We ran r2SCAN meta-GGA on MnW6O12 (R-3) (remark: the magnetic order is undecided) and found that its total magnetic moment per atom is 0.26 μ_B/atom.
We ran r2SCAN+rVV10 on CsTa3SnSb2 (C2/m) and found that its total magnetic moment per atom is 0.00 μ_B/atom.
When LiAuIn2 (Fm-3m) is calculated with r2SCAN+rVV10, the total magnetic moment per atom is 0.00 μ_B/atom.
When Mg4Ru7Ge6 (Im-3m) is calculated with r2SCAN meta-GGA, the total magnetic moment per atom is 0.31 μ_B/atom.